Crystal	Space group	Case	Functional	Remark	Result
Mn2CoAl	F-43m	+1.5% biaxial strain in the (110) plane	DFT-HSE06	doubtful: the run may have ended in a false, metastable or unconverged electronic or spin state	largest single-site spin moment (m_max) 3.781 Bohr magnetons
NiGa₂S₄	C2/m, #12	uniaxial [010] strain of -1.5%	OFR2	-	largest single-site spin moment (m_max) 1.265 Bohr magnetons
CsNdS₂	R3̄m, #166	-	r2SCAN+SOC	-	largest single-site spin moment (m_max) 2.672 Bohr magnetons; largest magnitude of the atomic orbital moment μ_L 0.580 Bohr magnetons
Ba₂V₃O₉	P2₁, #4	(001) biaxial strain, ε_∥ = +1%, ε_⊥ = 0	r2SCAN+rVV10	-	largest single-site spin moment (m_max) 0.768 Bohr magnetons; strain energy 1.336 meV atom⁻¹; average in-plane stress (σ_xx + σ_yy)/2 (tensile > 0) 1.427 GPa